DFT results

## [Mn(C3H2O4)2(H2O)2]²⁻ in aqueous solution, octahedral, sextet, ligand bound by 4 carboxyl O; ligand, in any protonation state: malonate
B3LYP-D4/C-PCM with no outer waters results
minimum Mn–O_carboxyl bond distance: 2.145 Å
longest Mn–O coordination bond length to a carboxyl donor atom: 2.155 Å
shortest manganese–water bond length: 2.302 Å
longest Mn–water bond distance: 2.311 Å